Simulation summary

HISS+SOC gives AuCu2 (I4/mmm) an electronic DOS in a window of about ±0.2 eV centered on the Fermi energy of 0.222 states/eV per atom and a mean magnitude of the group velocity on the Fermi surface of 13.18 10⁵ m/s.
v2-sregTM gives Mg3RhCu2 (P4/mmm) an electronic DOS in a window of about ±0.2 eV centered on the Fermi energy of 0.336 states/eV per atom.
r2SCAN+SOC predicts that the (100) surface of BaRuIrGe2 (I-4m2) (17.1 Å film) has an electronic DOS in a window of about ±0.2 eV centered on the Fermi energy of 0.440 states/eV per atom.
HSEsol+SOC predicts that the (11-20) surface of BaSrRhGe (R3m) (6.5 Å film) has an electronic DOS in a window of about ±0.2 eV centered on the Fermi energy of 0.602 states/eV per atom.